DFT results

MoS2Se2Ta (space group P-6m2), 2:2 superlattice by rev-vdW-DF2 → formation energy -0.89 eV/atom
GaIn3SSeTe2 (space group P3m1), 1:1 superlattice by r2SCAN+D3(BJ) → formation energy -0.51 eV/atom
Cu2OS (space group P-4m2) by MACE-MPA-0 (machine-learned potential) → average volume per atom 13.9 Å³/atom
HfCoNi (space group Imma), 1 + 1 superlattice by r2SCAN meta-GGA → total magnetic moment per atom 0.30 Bohr magnetons per atom
BiSbSnTe4, freestanding sheet by HSEsol (remark: doubtful) → E_vac − E_VBM 5.30 eV
IMg2P (space group R3m) by DFT (PBEsol) → volumetric mass density 2.890 g cm⁻³, average nearest-neighbor distance 2.544 angstrom, a-axis lattice constant 4.304 angstrom, c-axis lattice parameter 22.19 angstrom, ⟨dNN⟩ for Mg 2.438 angstrom
Al4As4GaInP2 (space group Pmm2), 2:2 superlattice by PBE+D3 (remark: doubtful: it includes the strain energy of another functional's geometry) → formation energy -0.45 eV/atom
InS, sheet, two layers, turned 180°, S over S by r2SCAN meta-GGA → EA 4.46 eV
C4GePb2Si (space group P3m1), 2:2 superlattice by DFT (PBE) → directional harmonic mean hole mass ⟨1/mh*⟩⁻¹ 0.156 m₀
La6LuSc (space group Pmm2), 3:3 superlattice by r2SCAN meta-GGA → volumetric mass density 6.248 g cm⁻³, average nearest-neighbor distance 3.535 angstrom, a-axis lattice constant 3.741 angstrom, unit-cell parameter b 11.81 angstrom, c-axis lattice parameter 19.01 angstrom, average nearest-neighbor distance around Sc (CN = 12) 3.631 angstrom
calcium chloride (space group Fm-3m) by revPBE → formation energy -2.29 eV/atom [experiment: CaCl2 (Pnnm): formation enthalpy -190 kcal/mol]
Cd2Se2TeZn (space group Imm2) by revPBE → computed bandgap energy 0.53 eV